Calculated properties

| Compound | Space group | Functional | Result |
|---|---|---|---|
| tetragonal Rb2MgCdAs2 | P-4m2 | PBEsol+D3(BJ) | formation enthalpy -0.6 eV atom⁻¹ |
| rhombohedral Mg5Sn3Se8 | R-3m | PET-OMat-S (machine-learned potential) | Voigt–Reuss–Hill shear modulus 29.39 GPa; E_VRH 74.39 GPa; c11 88.60 GPa; c12 32.34 GPa; c13 36.48 GPa; c33 88.04 GPa |